First-principles data

At the HSE06 level, Y5ScRh3Pd3 (Imm2) shows an atomic volume of 20.1 Å3/atom.